First-principles data

## hafnium titanium nitride (HfTi<sub>4</sub>N<sub>5</sub>) (Immm), at 16 GPa
DFT-PBE results
volume change: -5.191 %

## Ta6NbC7 (R-3m), at 9 GPa
DFT-r2SCAN results
volume change: -2.523 %